Formula & Symmetry & System & Theory & a-axis lattice thermal conductivity [W/mK] & Lattice thermal conductivity along the b axis [W/mK] & κ$_L$ along c [W/mK] \\
\hline
CuCoGaO$_4$ & #74 & at 600 K & r²SCAN+U & 13 & 12 & 13 \\